First-principles data

* F6FePd (R-3), (2-1-13) facet: r2SCAN+U surface energy σ 0.65 J/m²